Computed values

CrNb2CN2 (Immm) / HSE06 / formation energy: -0.77 eV per atom
hexagonal N₂NbZr (#174) / HSE06 (remark: doubtful: it includes the strain energy of another functional's geometry) / formation energy: -1.41 eV per atom
MgHg4STe4 (Imm2), -3% uniaxial strain along [001] / N12 / energy relative to the unstrained cell: 1.976 meV/atom / uniaxial stress, positive in tension: -0.600 GPa
orthorhombic AlCuNiPt (#47) / HSE06 / density of states within about 0.2 eV of the Fermi level: 0.217 states/eV per atom / shear modulus (Hill average): 86.40 GPa / Young's modulus (Hill average): 225.3 GPa / Poisson's ratio (Hill average): 0.304 / longitudinal speed of sound in a polycrystal: 5.206 km/s / transverse speed of sound in a polycrystal: 2.763 km/s
triclinic AgCuIn₂S₂Se₂ (#1) / rev-vdW-DF2 (remark: doubtful: it includes the strain energy of another functional's geometry) / energy of mixing from AgCuIn2Se4 and AgCuIn2S4 in the I-4 structure: 1.448 meV/atom
monoclinic ordered Au₂Sn₀.₅Si₀.₅Bi₂ (#6), (001) plane strained biaxially by +0.75% / PBEsol / longest distance from Si to its first shell of neighbours: 2.504 Å / strain normal to the (001) plane: -1.070 %
orthorhombic Al₂GaN₃ (#71), P = 6 GPa / PET-OMat-S+D3(BJ) (machine-learned potential) / mean lattice thermal conductivity at 300 K: 32.08 W/(m K) / mean lattice thermal conductivity at 300 K with a single isotope of each element: 32.38 W/(m K)
monoclinic BiIn₂SbTe₆ (#8), applied [100]–[010] shear of +4.5% / r²SCAN+D3(BJ) / energy relative to the unstrained cell: 1.790 meV/atom / shear stress: 0.385 GPa
tetragonal HfMnPdTi (#99) / HSE06 / bulk modulus: 173 GPa
double perovskite La₂NaO₆Ta, applied [010]–[100] shear of +0.75% / CHGNet 0.3.0 (machine-learned potential) (remark: without LO-TO splitting) / highest zone-center phonon: 649 cm⁻¹
monoclinic ordered ZnSiAs₀.₅P₁.₅ (#5) / r2SCAN / highest zone-centre vibration of the computed cell: 483.8 cm⁻¹ / energy of mixing from ZnSiP2 and ZnSiAs2 in the I-42d structure: 4.152 meV/atom
tetragonal Al₂Au₃ (#139) / r²SCAN+rVV10 / computed band gap: 0.00 eV
ZnTa2N4 (Fd-3m) / PBEsol / Poisson's ratio (Hill average): 0.268 / longitudinal speed of sound in a polycrystal: 6.257 km/s / transverse speed of sound in a polycrystal: 3.522 km/s / elastic Debye temperature: 513.6 K
monoclinic CuNb₂ (#11) / r²SCAN+SOC / density of states within about 0.2 eV of the Fermi level: 0.787 states/eV per atom
tetragonal CuTa₃ (#123) / r2SCAN / volume: 16.5 Å³ per atom
tetragonal Cu₃Ir (#139) / r2SCAN / phonon-limited resistivity at 300 K: 19.9 μΩ cm